[HSE06] Zr4Ru (space group I4/m, no. 87), (101) face, 12.1 Å film (remark: doubtful: it includes the strain energy of another functional's geometry): surface energy σ = 2.01 J/m2
[r²SCAN] BaY3Ru (space group Pmma, no. 51), (001) face, 6.6 Å film: surface energy σ = 0.58 J/m2